## HfCp(NMe2)3 adsorbed on bare Ir(111), coverage 0.98 per nm², intact
r²SCAN+rVV10 results
shortest bond from adsorbate N to surface Ir: 2.18 Å
largest change in Hf-C bond length on adsorption: 0.154 Å
largest change in Hf-N bond length on adsorption: 0.130 Å
largest change in C-N bond length on adsorption: 0.023 Å